DFT results

compound	space group	case	functional	remark	result
MgLa2Pd2	P4/mbm, tetragonal	-	SCAN+rVV10	-	density of states within about 0.4 eV of the Fermi level 0.662 states/eV per atom
1T-TaS2	P-3m1	Zn substituting for Ta, 11.1% Zn	r²SCAN+D3(BJ)	-	density of states within about 0.4 eV of the Fermi level 0.376 states/eV per atom
MgIrAgIn(110)	F-43m, cubic	4.6 Å film	hybrid DFT (HSE06)	-	density of states within about 0.2 eV of the Fermi level 0.433 states/eV per atom
AcFBrI	-	neutral I-on-Br antisite defect in a sheet, 36-atom cell	hybrid DFT (HSE06)	-	calculated widest gap near the Fermi level 4.680 eV; calculated gap between filled and empty levels 4.680 eV
MgTiCu4In2	P4/mmm, tetragonal	Ti-site vanadium, 1 in 4	hybrid DFT (HSE06)	doubtful: it includes the strain energy of another functional's geometry	substitution energy 1.11 eV
SrRhO6I(11-20)	P312, trigonal	5.2 Å film	hybrid DFT (HSE06)	-	ionization energy 6.71 eV
K2NaSbO4	I-4	neutral K vacancy (site 2 of 2), 32-atom cell, from the pure elements	DFT-PBEsol	-	formation energy 4.19 eV
CrMn2SbO6	P21/c	neutral Mn vacancy, 40-atom cell	DFT-PBEsol	not the ground state	net spin moment of the cell 45 μB; largest spin moment on one atom 4.191 μB